{"compound": "C5H8LiNO4", "space_group": "P1", "system": "holes", "method": "HSE06 with spin–orbit coupling", "thermoelectric power at 300 K and a carrier density of 1e+18 cm⁻³ [uV/K]": 738, "thermoelectric power at 300 K and a carrier density of 1e+19 cm⁻³ [uV/K]": 539, "thermoelectric power at 300 K and a carrier density of 1e+20 cm⁻³ [uV/K]": 341, "thermoelectric power at 300 K and a carrier density of 1e+21 cm⁻³ [uV/K]": 138}
{"compound": "beta-vanadium pentoxide", "system": "electron carriers", "method": "r²SCAN with spin–orbit coupling", "thermoelectric power at 300 K and a carrier density of 1e+18 cm⁻³ [uV/K]": -592, "thermoelectric power at 300 K and a carrier density of 1e+19 cm⁻³ [uV/K]": -394, "thermoelectric power at 300 K and a carrier density of 1e+20 cm⁻³ [uV/K]": -198, "thermoelectric power at 300 K and a carrier density of 1e+21 cm⁻³ [uV/K]": -63}
{"compound": "Ag5BiSe4", "space_group": "Immm", "system": "p-type transport", "method": "HSE06 with spin–orbit coupling", "thermoelectric power at 300 K and a carrier density of 1e+18 cm⁻³ [uV/K]": 557, "thermoelectric power at 300 K and a carrier density of 1e+19 cm⁻³ [uV/K]": 360, "thermoelectric power at 300 K and a carrier density of 1e+20 cm⁻³ [uV/K]": 171, "thermoelectric power at 300 K and a carrier density of 1e+21 cm⁻³ [uV/K]": 28}
{"compound": "LiBeSb", "space_group": "P63mc", "system": "p-type transport", "method": "HSE06 with spin–orbit coupling", "thermoelectric power at 300 K and a carrier density of 1e+18 cm⁻³ [uV/K]": 353, "thermoelectric power at 300 K and a carrier density of 1e+19 cm⁻³ [uV/K]": 182, "thermoelectric power at 300 K and a carrier density of 1e+20 cm⁻³ [uV/K]": 69}
{"compound": "MgS", "space_group": "F-43m", "system": "holes", "method": "HSE06 with spin–orbit coupling", "thermoelectric power at 300 K and a carrier density of 1e+18 cm⁻³ [uV/K]": 686, "thermoelectric power at 300 K and a carrier density of 1e+19 cm⁻³ [uV/K]": 488, "thermoelectric power at 300 K and a carrier density of 1e+20 cm⁻³ [uV/K]": 295, "thermoelectric power at 300 K and a carrier density of 1e+21 cm⁻³ [uV/K]": 132}
{"compound": "ThRh2B2C", "space_group": "I4/mmm", "system": "electron carriers", "method": "r²SCAN with spin–orbit coupling", "remark": "The undoped crystal's own electrons and holes change the coefficient by 10 μV/K or more up to 10²¹ per cm³ at 300 K, up to 10²¹ at 600 K and up to 10²¹ at 900 K, and the second set's often at heavier doping and lower temperature too. Those values, of which some even have their sign reversed, hang on the overlap, and on giving electrons and holes the same relaxation time. r2SCAN can close a real gap", "thermoelectric power at 300 K and a carrier density of 1e+18 cm⁻³ [uV/K]": 1, "thermoelectric power at 300 K and a carrier density of 1e+19 cm⁻³ [uV/K]": 1, "thermoelectric power at 300 K and a carrier density of 1e+20 cm⁻³ [uV/K]": 1, "thermoelectric power at 300 K and a carrier density of 1e+21 cm⁻³ [uV/K]": -3}
{"compound": "CdBeS2", "space_group": "I-42d", "system": "electron carriers", "method": "HSE06 with spin–orbit coupling", "thermoelectric power at 300 K and a carrier density of 1e+18 cm⁻³ [uV/K]": -330, "thermoelectric power at 300 K and a carrier density of 1e+19 cm⁻³ [uV/K]": -149, "thermoelectric power at 300 K and a carrier density of 1e+20 cm⁻³ [uV/K]": -42}
{"compound": "Zr3O3N2", "space_group": "Cm", "system": "electron carriers", "method": "HSE06 with spin–orbit coupling", "thermoelectric power at 300 K and a carrier density of 1e+18 cm⁻³ [uV/K]": -570, "thermoelectric power at 300 K and a carrier density of 1e+19 cm⁻³ [uV/K]": -373, "thermoelectric power at 300 K and a carrier density of 1e+20 cm⁻³ [uV/K]": -180, "thermoelectric power at 300 K and a carrier density of 1e+21 cm⁻³ [uV/K]": -62}
{"compound": "Cs2Hg3S4", "space_group": "Ibam", "system": "electron carriers", "method": "HSE06 with spin–orbit coupling", "thermoelectric power at 300 K and a carrier density of 1e+18 cm⁻³ [uV/K]": -342, "thermoelectric power at 300 K and a carrier density of 1e+19 cm⁻³ [uV/K]": -160, "thermoelectric power at 300 K and a carrier density of 1e+20 cm⁻³ [uV/K]": -44}
{"compound": "3C-gallium phosphide", "system": "p-type transport", "method": "r²SCAN with spin–orbit coupling", "thermoelectric power at 300 K and a carrier density of 1e+18 cm⁻³ [uV/K]": 512, "thermoelectric power at 300 K and a carrier density of 1e+19 cm⁻³ [uV/K]": 319, "thermoelectric power at 300 K and a carrier density of 1e+20 cm⁻³ [uV/K]": 152, "thermoelectric power at 300 K and a carrier density of 1e+21 cm⁻³ [uV/K]": 42}
{"compound": "ZrOF2 (zirconyl fluoride)", "space_group": "Pca21", "system": "p-type transport", "method": "r²SCAN with spin–orbit coupling", "thermoelectric power at 300 K and a carrier density of 1e+18 cm⁻³ [uV/K]": 658, "thermoelectric power at 300 K and a carrier density of 1e+19 cm⁻³ [uV/K]": 460, "thermoelectric power at 300 K and a carrier density of 1e+20 cm⁻³ [uV/K]": 263, "thermoelectric power at 300 K and a carrier density of 1e+21 cm⁻³ [uV/K]": 98}
{"compound": "beta1-NiZn", "space_group": "P4/mmm", "system": "electron carriers", "method": "r²SCAN with spin–orbit coupling", "remark": "The undoped crystal's own electrons and holes change the coefficient by 10 μV/K or more up to 10²¹ per cm³ at 300 K, up to 10²¹ at 600 K and up to 10²¹ at 900 K, and the second set's often at heavier doping and lower temperature too. Those values hang on the overlap, and on giving electrons and holes the same relaxation time", "thermoelectric power at 300 K and a carrier density of 1e+18 cm⁻³ [uV/K]": -3, "thermoelectric power at 300 K and a carrier density of 1e+19 cm⁻³ [uV/K]": -3, "thermoelectric power at 300 K and a carrier density of 1e+20 cm⁻³ [uV/K]": -3, "thermoelectric power at 300 K and a carrier density of 1e+21 cm⁻³ [uV/K]": -3}
{"compound": "tetragonal barium tungstate", "system": "p-type transport", "method": "HSE06 with spin–orbit coupling", "thermoelectric power at 300 K and a carrier density of 1e+18 cm⁻³ [uV/K]": 732, "thermoelectric power at 300 K and a carrier density of 1e+19 cm⁻³ [uV/K]": 534, "thermoelectric power at 300 K and a carrier density of 1e+20 cm⁻³ [uV/K]": 342, "thermoelectric power at 300 K and a carrier density of 1e+21 cm⁻³ [uV/K]": 173}
{"compound": "As2Se2S", "space_group": "C2/m", "system": "p-type transport", "method": "r²SCAN with spin–orbit coupling", "remark": "The undoped crystal's own electrons and holes change the coefficient by 10 μV/K or more up to 10¹⁹ per cm³ at 900 K, and the second set's often at heavier doping and lower temperature too. Those values hang on the gap, and on giving electrons and holes the same relaxation time. r2SCAN usually makes a gap too narrow. HSE06 gives these bands a gap of 1.18 eV", "thermoelectric power at 300 K and a carrier density of 1e+18 cm⁻³ [uV/K]": 546, "thermoelectric power at 300 K and a carrier density of 1e+19 cm⁻³ [uV/K]": 351, "thermoelectric power at 300 K and a carrier density of 1e+20 cm⁻³ [uV/K]": 177, "thermoelectric power at 300 K and a carrier density of 1e+21 cm⁻³ [uV/K]": 54}
{"compound": "Na3VOS3", "space_group": "Cmc21", "system": "electron carriers", "method": "HSE06 with spin–orbit coupling", "thermoelectric power at 300 K and a carrier density of 1e+18 cm⁻³ [uV/K]": -678, "thermoelectric power at 300 K and a carrier density of 1e+19 cm⁻³ [uV/K]": -480, "thermoelectric power at 300 K and a carrier density of 1e+20 cm⁻³ [uV/K]": -285, "thermoelectric power at 300 K and a carrier density of 1e+21 cm⁻³ [uV/K]": -110}
{"compound": "AgCd2AlSe4", "space_group": "I-42m", "system": "p-type transport", "method": "HSE06 with spin–orbit coupling", "thermoelectric power at 300 K and a carrier density of 1e+18 cm⁻³ [uV/K]": 539, "thermoelectric power at 300 K and a carrier density of 1e+19 cm⁻³ [uV/K]": 345, "thermoelectric power at 300 K and a carrier density of 1e+20 cm⁻³ [uV/K]": 180, "thermoelectric power at 300 K and a carrier density of 1e+21 cm⁻³ [uV/K]": 89}
{"compound": "Sb2Te3 (antimony telluride)", "space_group": "P-3m1", "system": "electron carriers", "method": "r²SCAN with spin–orbit coupling", "remark": "The undoped crystal's own electrons and holes change the coefficient by 10 μV/K or more up to 10¹⁸ per cm³ at 300 K, up to 10¹⁹ at 600 K and up to 10²⁰ at 900 K, and the second set's often at heavier doping and lower temperature too. Those values hang on the gap, and on giving electrons and holes the same relaxation time. r2SCAN usually makes a gap too narrow. HSE06 gives these bands a gap of 0.16 eV", "thermoelectric power at 300 K and a carrier density of 1e+18 cm⁻³ [uV/K]": -194, "thermoelectric power at 300 K and a carrier density of 1e+19 cm⁻³ [uV/K]": -171, "thermoelectric power at 300 K and a carrier density of 1e+20 cm⁻³ [uV/K]": -63, "thermoelectric power at 300 K and a carrier density of 1e+21 cm⁻³ [uV/K]": -58}
{"compound": "In3HfF7", "space_group": "Cm", "system": "p-type transport", "method": "r²SCAN with spin–orbit coupling", "thermoelectric power at 300 K and a carrier density of 1e+18 cm⁻³ [uV/K]": 652, "thermoelectric power at 300 K and a carrier density of 1e+19 cm⁻³ [uV/K]": 454, "thermoelectric power at 300 K and a carrier density of 1e+20 cm⁻³ [uV/K]": 257, "thermoelectric power at 300 K and a carrier density of 1e+21 cm⁻³ [uV/K]": 75}
{"compound": "Sr6SeS5", "space_group": "C2/m", "system": "electron carriers", "method": "HSE06 with spin–orbit coupling", "thermoelectric power at 300 K and a carrier density of 1e+18 cm⁻³ [uV/K]": -494, "thermoelectric power at 300 K and a carrier density of 1e+19 cm⁻³ [uV/K]": -298, "thermoelectric power at 300 K and a carrier density of 1e+20 cm⁻³ [uV/K]": -122, "thermoelectric power at 300 K and a carrier density of 1e+21 cm⁻³ [uV/K]": -29}
{"compound": "CaPtP", "space_group": "Pmc21", "system": "p-type transport", "method": "r²SCAN with spin–orbit coupling", "remark": "The undoped crystal's own electrons and holes change the coefficient by 10 μV/K or more up to 10²⁰ per cm³ at 300 K, up to 10²⁰ at 600 K and up to 10²¹ at 900 K, and the second set's often at heavier doping and lower temperature too. Those values, of which some even have their sign reversed, hang on the overlap, and on giving electrons and holes the same relaxation time. r2SCAN can close a real gap. HSE06 gives these bands no gap", "thermoelectric power at 300 K and a carrier density of 1e+18 cm⁻³ [uV/K]": -23, "thermoelectric power at 300 K and a carrier density of 1e+19 cm⁻³ [uV/K]": -21, "thermoelectric power at 300 K and a carrier density of 1e+20 cm⁻³ [uV/K]": -2, "thermoelectric power at 300 K and a carrier density of 1e+21 cm⁻³ [uV/K]": 19}
{"compound": "α-BaHf(PO4)2", "system": "electron carriers", "method": "r²SCAN with spin–orbit coupling", "thermoelectric power at 300 K and a carrier density of 1e+18 cm⁻³ [uV/K]": -598, "thermoelectric power at 300 K and a carrier density of 1e+19 cm⁻³ [uV/K]": -402, "thermoelectric power at 300 K and a carrier density of 1e+20 cm⁻³ [uV/K]": -225, "thermoelectric power at 300 K and a carrier density of 1e+21 cm⁻³ [uV/K]": -89}
{"compound": "Mg3Si9B36C", "space_group": "R3m", "system": "electrons", "method": "r²SCAN with spin–orbit coupling", "thermoelectric power at 300 K and a carrier density of 1e+18 cm⁻³ [uV/K]": -483, "thermoelectric power at 300 K and a carrier density of 1e+19 cm⁻³ [uV/K]": -288, "thermoelectric power at 300 K and a carrier density of 1e+20 cm⁻³ [uV/K]": -117, "thermoelectric power at 300 K and a carrier density of 1e+21 cm⁻³ [uV/K]": -30}
{"compound": "CsAlSiO4", "space_group": "Pna21", "system": "electrons", "method": "r²SCAN with spin–orbit coupling", "thermoelectric power at 300 K and a carrier density of 1e+18 cm⁻³ [uV/K]": -386, "thermoelectric power at 300 K and a carrier density of 1e+19 cm⁻³ [uV/K]": -197, "thermoelectric power at 300 K and a carrier density of 1e+20 cm⁻³ [uV/K]": -60}
{"compound": "Ba2HfO4", "space_group": "Pbam", "system": "electron carriers", "method": "r²SCAN with spin–orbit coupling", "thermoelectric power at 300 K and a carrier density of 1e+18 cm⁻³ [uV/K]": -441, "thermoelectric power at 300 K and a carrier density of 1e+19 cm⁻³ [uV/K]": -248, "thermoelectric power at 300 K and a carrier density of 1e+20 cm⁻³ [uV/K]": -89, "thermoelectric power at 300 K and a carrier density of 1e+21 cm⁻³ [uV/K]": -24}